Simulation summary

At the r2SCAN+rVV10 level, the reaction SiH2* → SiH* + H* (further dissociation; following SiH4 → SiH3* + H* and then SiH3* → SiH2* + H*; the grafted Si is bonded to three Ru of the surface) on Ru(0001) surface, no adsorbates or surface termination groups (lateral cell area of 1.01 nm²) (remark: a ligand had already left the adsorbed group, unlike in the equation; the saddle may be that of another motion; the starting fragment isn't quite the equation's) shows a Bader net atomic charge on the reacting Ru atom, transition state of -0.07 e, a Bader net atomic charge on the reacting Si atom, transition state of 0.79 e and a Bader net atomic charge on the reacting H atom, transition state of -0.33 e.